{"formula": "α-AlF3", "case": "Ti substituting for Al, in the growth limit that most favours this defect", "xc": "r2SCAN with HSE06 band edges", "formation energy at the VBM for charge state +1 [eV]": -5.05, "formation energy at the VBM for charge state 0 [eV]": 0.34, "formation energy at the VBM for charge state -1 [eV]": 9.06}
{"formula": "K2MgH4", "sg": "I4/mmm", "case": "Mn on Mg's site, in equilibrium with the phases into which the crystal would decompose", "xc": "r2SCAN with HSE06 band edges", "formation energy at the VBM for charge state +1 [eV]": -0.89, "formation energy at the VBM for charge state 0 [eV]": 0.96}
{"formula": "cubic CaIn2O4", "sg": "Fd-3m", "case": "Pm substituting for Ca, in the growth limit that most favours this defect", "xc": "r2SCAN with HSE06 band edges", "remark": "further charges may be stable", "formation energy at the VBM for charge state 0 [eV]": 0.89}
{"formula": "orthorhombic Ca2TiO4", "sg": "Pnma", "case": "Nb substituting for Ti, in the growth limit that most favours this defect", "xc": "r2SCAN with HSE06 band edges", "formation energy at the VBM for charge state +1 [eV]": -3.45, "formation energy at the VBM for charge state 0 [eV]": 1.41, "formation energy at the VBM for charge state -1 [eV]": 7.04}
{"formula": "monoclinic Cd3O2S", "sg": "Cc", "case": "Gd substituting for Cd, Wyckoff position 4a at (0.06, 0.23, 0.51), chemical potentials most favourable to the defect", "xc": "r2SCAN with HSE06 band edges", "remark": "further charges may be stable", "formation energy at the VBM for charge state +1 [eV]": -0.94, "formation energy at the VBM for charge state 0 [eV]": 0.19}
{"formula": "spurrite Ca5Si2O8(CO3)", "case": "Cl substituting for O, 4e site at (0.03, 0.15, 0.62), most favorable growth conditions for the defect", "xc": "r2SCAN with HSE06 band edges", "remark": "further charges may be stable", "formation energy at the VBM for charge state +1 [eV]": -0.80}
{"formula": "maricite-type AgMgVO4", "case": "Mo substituting for vanadium, at the chemical potentials of the host's decomposition phases", "xc": "r2SCAN with HSE06 band edges", "remark": "further charges may be stable", "formation energy at the VBM for charge state +1 [eV]": -0.92, "formation energy at the VBM for charge state 0 [eV]": 2.07}
{"formula": "β-BiNbO4", "case": "Nb self-interstitial, in the growth limit that most favours this defect", "xc": "r2SCAN with HSE06 band edges", "remark": "further charges may be stable", "formation energy at the VBM for charge state -1 [eV]": 9.46}
{"formula": "α-PbO2-type SnO2", "sg": "Pbcn", "case": "C on O's site, in the growth that favours it most", "xc": "r2SCAN with HSE06 band edges", "formation energy at the VBM for charge state +2 [eV]": -0.37}
{"formula": "orthorhombic LiNb3O8", "sg": "Cmcm", "case": "C substituting for O, Wyckoff 4c, x = 0, y = 0.79, z = 0.25, in the chemical potential limit that most favors the defect", "xc": "r2SCAN with HSE06 band edges", "formation energy at the VBM for charge state +4 [eV]": -6.61, "formation energy at the VBM for charge state +3 [eV]": -3.71, "formation energy at the VBM for charge state +1 [eV]": 2.61, "formation energy at the VBM for charge state 0 [eV]": 5.55, "formation energy at the VBM for charge state -1 [eV]": 8.20, "formation energy at the VBM for charge state -2 [eV]": 11.00}
{"formula": "α-Ge3N4", "case": "Ge self-interstitial, at the chemical potentials of the host's decomposition phases", "xc": "r2SCAN with HSE06 band edges", "formation energy at the VBM for charge state +3 [eV]": -1.08, "formation energy at the VBM for charge state +1 [eV]": 1.18}
{"formula": "trigonal Mg2SiO4", "sg": "P-3m1", "case": "Si antisite on the Mg site, 3f (0.5, 0, 0.5), growth limit minimizing the defect's ΔHf", "xc": "r2SCAN with HSE06 band edges", "formation energy at the VBM for charge state +2 [eV]": -5.48, "formation energy at the VBM for charge state 0 [eV]": 5.27}
{"formula": "wolframite-type GaTaO4", "case": "W substituting for Ta, in the growth limit that most favours this defect", "xc": "r2SCAN with HSE06 band edges", "formation energy at the VBM for charge state +1 [eV]": -3.24, "formation energy at the VBM for charge state 0 [eV]": 0.73, "formation energy at the VBM for charge state -1 [eV]": 5.16, "formation energy at the VBM for charge state -2 [eV]": 9.81, "formation energy at the VBM for charge state -3 [eV]": 14.84}
{"formula": "monoclinic Pb3GeO5", "sg": "P2_1", "case": "Sb substituting for Ge, in the growth limit that most favours this defect", "xc": "r2SCAN with HSE06 band edges", "formation energy at the VBM for charge state +1 [eV]": -0.84, "formation energy at the VBM for charge state 0 [eV]": 1.50, "formation energy at the VBM for charge state -1 [eV]": 3.41}
{"formula": "orthorhombic Mg2InSbN4", "sg": "Pmn2_1", "case": "O substituting for N, Wyckoff 2a, (x, y, z) = (0, 0.68, 0.63), μi fixed by the compound's decomposition products", "xc": "r2SCAN with HSE06 band edges", "formation energy at the VBM for charge state +1 [eV]": -0.38}
{"formula": "monoclinic HfSnSi2O7", "sg": "C2", "case": "vanadium substituting for Hf, in the growth limit that most favours this defect", "xc": "r2SCAN with HSE06 band edges", "formation energy at the VBM for charge state +1 [eV]": -0.12, "formation energy at the VBM for charge state 0 [eV]": 0.64, "formation energy at the VBM for charge state -1 [eV]": 1.86, "formation energy at the VBM for charge state -2 [eV]": 4.30, "formation energy at the VBM for charge state -3 [eV]": 7.70}
{"formula": "orthorhombic RbTiO(PO4)", "sg": "Pna2_1", "case": "Gd substituting for Rb, Wyckoff position 4a at (0.12, 0.78, 0.25), chemical potentials most favourable to the defect", "xc": "r2SCAN with HSE06 band edges", "remark": "further charges may be stable", "formation energy at the VBM for charge state +2 [eV]": -5.78}
{"formula": "monoclinic BaIn2O4", "sg": "P2_1/c", "case": "In antisite on the Ba site, 4e site at (0.25, 0.74, 0.31), most favorable growth conditions for the defect", "xc": "r2SCAN with HSE06 band edges", "remark": "further charges may be stable", "formation energy at the VBM for charge state 0 [eV]": 0.91}
{"formula": "triclinic Ti2O(PO4)2", "sg": "P-1", "case": "Al substituting for Ti, 2i, frac. coords. 0.14 0.38 0.31, growth conditions minimizing the defect's E_form", "xc": "r2SCAN with HSE06 band edges", "remark": "further charges may be stable", "formation energy at the VBM for charge state 0 [eV]": 1.60}
{"formula": "Ruddlesden–Popper Ba3Sn2O7", "case": "Ba antisite on the Sn site, in the growth limit that most favours this defect", "xc": "r2SCAN with HSE06 band edges", "remark": "further charges may be stable", "formation energy at the VBM for charge state +2 [eV]": 2.93, "formation energy at the VBM for charge state +1 [eV]": 3.95, "formation energy at the VBM for charge state 0 [eV]": 5.26, "formation energy at the VBM for charge state -1 [eV]": 6.45, "formation energy at the VBM for charge state -2 [eV]": 8.38}
{"formula": "LaGeBO5 stillwellite", "sg": "P3_1", "case": "Al substituting for Ge, in the growth limit that most favours this defect", "xc": "r2SCAN with HSE06 band edges", "formation energy at the VBM for charge state 0 [eV]": 2.05, "formation energy at the VBM for charge state -1 [eV]": 3.23}
{"formula": "BaLa2PtO5", "sg": "P4/mbm", "case": "Y on Ba's site, in the growth that favours it most", "xc": "r2SCAN with HSE06 band edges", "formation energy at the VBM for charge state +1 [eV]": 1.21, "formation energy at the VBM for charge state 0 [eV]": 4.01, "formation energy at the VBM for charge state -1 [eV]": 7.09}
{"formula": "monoclinic AgSnO(PO4)", "sg": "C2/c", "case": "Cl substituting for O, position 4e, fractional coordinates 0, 0.08, 0.25, with the crystal's decomposition phases as atomic reservoirs", "xc": "r2SCAN with HSE06 band edges", "remark": "further charges may be stable", "formation energy at the VBM for charge state +1 [eV]": 1.30}
{"formula": "monoclinic HfTiO4", "sg": "P2/c", "case": "Nb substituting for Ti, in the growth limit that most favours this defect", "xc": "r2SCAN with HSE06 band edges", "remark": "further charges may be stable", "formation energy at the VBM for charge state +1 [eV]": -3.28, "formation energy at the VBM for charge state 0 [eV]": 0.78}
{"formula": "triclinic BaV8O21", "sg": "P-1", "case": "C substituting for O, 2i, frac. coords. 0.32 0.69 0.74, growth conditions minimizing the defect's E_form", "xc": "r2SCAN with HSE06 band edges", "remark": "further charges may be stable", "formation energy at the VBM for charge state +4 [eV]": -3.48}
{"formula": "Ba2MgMoO6", "sg": "Fm-3m", "case": "Mo vacancy, in the growth that favours it most", "xc": "r2SCAN with HSE06 band edges", "formation energy at the VBM for charge state +2 [eV]": 3.38}
{"formula": "Na2Li(NH2)3", "sg": "P42/m", "case": "H vacancy, site 8k at 0.24 0.31 0.43, in equilibrium with the phases into which the crystal would decompose", "xc": "r2SCAN with HSE06 band edges", "formation energy at the VBM for charge state +3 [eV]": -2.63, "formation energy at the VBM for charge state +2 [eV]": -1.84, "formation energy at the VBM for charge state +1 [eV]": -0.19}
{"formula": "trigonal Tb2SiCl2", "sg": "P-3m1", "case": "Si antisite on the Cl site, in the growth limit that most favours this defect", "xc": "r2SCAN+rVV10 with HSE06 band edges", "remark": "further charges may be stable", "formation energy at the VBM for charge state +3 [eV]": 1.79, "formation energy at the VBM for charge state +2 [eV]": 1.91, "formation energy at the VBM for charge state +1 [eV]": 2.06, "formation energy at the VBM for charge state 0 [eV]": 2.24}
{"formula": "monoclinic Ba2Bi2O5", "sg": "P2_1/c", "case": "Ba antisite on the Bi site, in the growth limit that most favours this defect", "xc": "r2SCAN with HSE06 band edges", "remark": "further charges may be stable", "formation energy at the VBM for charge state +1 [eV]": 0.68, "formation energy at the VBM for charge state -1 [eV]": 1.97}
{"formula": "tetragonal Ba2HfO4", "sg": "I4/mmm", "case": "Mn substituting for Hf, in the growth limit that most favours this defect", "xc": "r2SCAN with HSE06 band edges", "remark": "further charges may be stable", "formation energy at the VBM for charge state 0 [eV]": 0.36}
{"formula": "Na8Ga2O7", "sg": "P21/c", "case": "interstitial O, in the growth that favours it most", "xc": "r2SCAN with HSE06 band edges", "formation energy at the VBM for charge state +1 [eV]": 0.56}
{"formula": "hexagonal perovskite Ba5Ta4O15", "case": "La substituting for Ba, Wyckoff position 2d (1/3, 2/3, 0.21), most favorable growth conditions for the defect", "xc": "r2SCAN with HSE06 band edges", "remark": "further charges may be stable", "formation energy at the VBM for charge state +1 [eV]": -3.89}